{"compound": "LaYAgAl", "space_group": "F-43m", "method": "PET-OMAD-S (machine-learned potential)", "aggregate compressional wave velocity VP [km/s]": 3.671, "transverse elastic wave velocity in the polycrystal [km/s]": 1.707, "Debye temperature derived from elastic moduli [K]": 195.9}
{"compound": "MnCo₄Pd", "space_group": "P2/m, #10", "method": "r2SCAN", "aggregate compressional wave velocity VP [km/s]": 5.570, "transverse elastic wave velocity in the polycrystal [km/s]": 2.935, "Debye temperature derived from elastic moduli [K]": 424.7}
{"compound": "TiFeCuAl", "space_group": "F4̄3m, #216", "method": "EAM (force field)", "aggregate compressional wave velocity VP [km/s]": 4.769, "transverse elastic wave velocity in the polycrystal [km/s]": 2.219, "Debye temperature derived from elastic moduli [K]": 307.8}
{"compound": "Sc4Al2As5Se", "space_group": "P1", "method": "r2SCAN", "aggregate compressional wave velocity VP [km/s]": 5.370, "transverse elastic wave velocity in the polycrystal [km/s]": 3.085, "Debye temperature derived from elastic moduli [K]": 375.4}